Within PBEsol, trigonal Al2NAs (P3m1) is found to have an average DOS within approximately ±0.4 eV of the Fermi level of 0.114 states/eV per atom.
P substituting for C in Sc4C2SSe (P-6m2) (1 in 8) was studied in r²SCAN+SOC, where its average DOS within approximately ±0.4 eV of the Fermi level equals 0.151 states/eV per atom.
Within r2SCAN, a P-for-Sb substitution in tetragonal Ca4InSb (P4/mmm) (substitution level 1/4) is found to have an average DOS within approximately ±0.4 eV of the Fermi level of 0.345 states/eV per atom.
An Au-for-Pd substitution in tetragonal Ta3Pd2 (I4/mmm) (5.56% Au-doped) was studied in HSE06, where its average DOS within approximately ±0.4 eV of the Fermi level equals 0.533 states/eV per atom.
Within r2SCAN, neutral Rh on the Al site in hexagonal Hf3RhCoCuAl3 (P-6) (27 atoms per supercell) is found to have an average DOS within approximately ±0.4 eV of the Fermi level of 0.476 states/eV per atom.
Within r2SCAN, a neutral missing S atom in cubic CrNi3S4 (P-43m) (32 atoms per supercell) is found to have an average DOS within approximately ±0.4 eV of the Fermi level of 0.592 states/eV per atom, a spin polarisation of the electronic states near the Fermi level of -26.43 %, a net spin magnetisation per cell of 6.628 μB and a maximum atom-resolved spin moment of 2.213 μB.
Within LDA, a Fe-for-Mo substitution in trigonal MoCu2Al6 (P-3m1) (substitution level 1/4) is found to have an average DOS within approximately ±0.4 eV of the Fermi level of 0.460 states/eV per atom, a spin polarisation of the electronic states near the Fermi level of -10.81 %, a net spin magnetisation per cell of 2.268 μB and a maximum atom-resolved spin moment of 1.934 μB.
Within r2SCAN, a Mn-for-Cr substitution in tetragonal CrAl3 (I4/mmm) (substitution level 1/8) is found to have an average DOS within approximately ±0.4 eV of the Fermi level of 0.257 states/eV per atom, a net spin magnetisation per cell of 0.011 μB and a maximum atom-resolved spin moment of 3.143 μB.
A neutral Au-on-Mg antisite in MgAuIn (P-62m) (27-atom cell) was studied in r2SCAN, where its average DOS within approximately ±0.4 eV of the Fermi level equals 0.295 states/eV per atom.
Neutral Rh on the Au site in tetragonal SrRhAuGa2 (P4/nmm) (30 atoms per supercell) was studied in PBEsol, where its average DOS within approximately ±0.4 eV of the Fermi level equals 0.409 states/eV per atom.
Within HISS, a Cu-for-Pd substitution (4-fold site) in orthorhombic Sr2Pd3ZnSi4 (C222) (substitution level 1/9) is found to have an average DOS within approximately ±0.4 eV of the Fermi level of 0.305 states/eV per atom.
Within HSE06, monoclinic Pt4PdNi3Ge8 (Cm) is found to have an average DOS within approximately ±0.4 eV of the Fermi level of 0.214 states/eV per atom.
Within r2SCAN, monoclinic Co4Pd3Pt (Cm) is found to have an average DOS within approximately ±0.4 eV of the Fermi level of 0.818 states/eV per atom, a spin polarisation of the electronic states near the Fermi level of -71.13 % and a maximum atom-resolved spin moment of 2.135 μB.
A neutral missing W atom (next to 6 N) in trigonal TaW2CN2 (P3m1) (24 atoms per supercell) was studied in r2SCAN, where its average DOS within approximately ±0.4 eV of the Fermi level equals 0.256 states/eV per atom.
A Be-for-Si substitution in xifengite (Fe5Si3) (substitution level 1/12) was studied in PBEsol, where its average DOS within approximately ±0.4 eV of the Fermi level equals 0.916 states/eV per atom, its spin polarisation of the electronic states near the Fermi level equals -31.52 %, its net spin magnetisation per cell equals 29.65 μB and its maximum atom-resolved spin moment equals 2.204 μB.
Within PBEsol, a Fe-for-Co substitution (site 6 of 7) in trigonal Ru2Co7Cu7 (P3m1) (4.76% Fe-doped) is found to have an average DOS within approximately ±0.4 eV of the Fermi level of 0.842 states/eV per atom, a spin polarisation of the electronic states near the Fermi level of -38.68 %, a net spin magnetisation per cell of 33.02 μB and a maximum atom-resolved spin moment of 2.611 μB.